DFT results

Pt1 S1 Se3 Sn1, ultrathin sheet by r2SCAN meta-GGA → enthalpy of mixing from the two-dimensional end members SnPtSe4 and SnPtS4 of the same structure type -2.298 meV atom⁻¹
Pt1 S2 Se2 Sn1, ultrathin sheet by WC (remark: doubtful: it includes the strain energy of another functional's geometry) → enthalpy of mixing from the two-dimensional end members SnPtSe4 and SnPtS4 of the same structure type -3.077 meV atom⁻¹